[GGA-PBE] mercury zinc gallium antimonide (HgZnGaSb2) (P2/m, No. 10), pressure: 2 GPa: density of states within about 0.2 eV of the Fermi level = 0.397 states/eV per atom
[BLYP] NbN (P63mc), at 9 GPa: density of states within about 0.2 eV of the Fermi level = 0.304 states/eV per atom, mean Fermi velocity = 3.165 10⁵ m/s
[r²SCAN] ordered Ta0.25Nb0.75C (Imm2, No. 44), at the lattice parameters of TaNb3N4: density of states within about 0.2 eV of the Fermi level = 0.702 states/eV per atom
[GGA-PBE] titanium nitride (TiN) (Fm-3m, No. 225), at the lattice parameters of HfN: density of states within about 0.2 eV of the Fermi level = 0.574 states/eV per atom, mean Fermi velocity = 5.540 10⁵ m/s, Drude plasma energy (mean over directions) = 6.405 eV, resistivity times mean free path, ρλ (mean over directions) = 6.886 10⁻¹⁶ Ω m²
[MS2] CuAlNCl (R3m, No. 160): density of states within about 0.2 eV of the Fermi level = 0.445 states/eV per atom, mean Fermi velocity = 2.477 10⁵ m/s
[GGA-PBE] zirconium aluminum boride (ZrAlB4) (Pmmm, No. 47), (001)-plane biaxial strain: +2%: density of states within about 0.2 eV of the Fermi level = 0.191 states/eV per atom, energy relative to the unstrained cell = 10.37 meV/atom, mean in-plane stress, positive in tension = 8.622 GPa
[WC] sodium gold arsenide (NaAuAs) (P63/mmc, No. 194): density of states within about 0.2 eV of the Fermi level = 0.559 states/eV per atom
[GGA-PBEsol] cubic Laves phase ZrV2, at the lattice parameters of ZrMo2: density of states within about 0.2 eV of the Fermi level = 2.635 states/eV per atom
[r²SCAN] Mg2YCSb (P4/mmm, No. 123): density of states within about 0.2 eV of the Fermi level = 0.095 states/eV per atom
[r²SCAN] ordered Hf0.6Zr0.4N (Immm, No. 71), (100)-plane biaxial strain: +1%: density of states within about 0.2 eV of the Fermi level = 0.297 states/eV per atom, energy relative to the unstrained cell = 3.572 meV/atom, mean in-plane stress, positive in tension = 5.205 GPa
[rev-vdW-DF2] molybdenum vanadium sulfide (MoVS4) (P-6m2, No. 187): density of states within about 0.2 eV of the Fermi level = 0.335 states/eV per atom, spin polarisation near the Fermi level = -34.03 %, largest spin moment on one atom = 0.671 μB
[GGA-PBE] TiMo3C4 (P3m1): density of states within about 0.2 eV of the Fermi level = 0.482 states/eV per atom